Simulation summary

At the r²SCAN level, cubic Ge6Ru7Sc4 in Im-3m, no. 229 shows a shear modulus G of 85 GPa and an elastic modulus of 218 GPa.

According to r²SCAN, orthorhombic ErRbSe3Zn in Cmcm, no. 63 has a shear modulus G of 16 GPa and an elastic modulus of 40 GPa.

At the r²SCAN level, trigonal CrInO6Te in P-31c, no. 163 shows a shear modulus G of 88 GPa and an elastic modulus of 225 GPa.

At the r²SCAN level, tetragonal Co4Fe5 in I4/mmm, no. 139 shows a shear modulus G of 110 GPa and an elastic modulus of 280 GPa.